Computed values

compound & case & method & remark & result \\
\hline
N replacing O near the interface of an amorphous Al$_{2}$O$_{3}$ layer on amorphous InGaZn$_{4}$O$_{7}$ & site in the amorphous Al$_{2}$O$_{3}$ film, 2.3 Å off interface 1, CN = 4 (Al) & DFT-r2SCAN & one site in one model; the glass itself may hold the carrier; includes a wider rearrangement of the stack; not converged with the cell's size; the same calculation in HSE06 missed its lab check & +4/0 trap level above the valence band edge of amorphous InGaZn$_{4}$O$_{7}$ 0.89 eV \\
C on O's site near the interface of amorphous HfO2 on amorphous InGaZn4O7 & 6.2 Å into the amorphous InGaZn4O7 from interface 1 & DFT-HSE06 & one site in one model; a metastable level; includes a wider rearrangement of the stack; an unsure charge correction; this method missed its lab check & +5/+4 trap level above the valence band edge of amorphous InGaZn$_{4}$O$_{7}$ 1.01 eV \\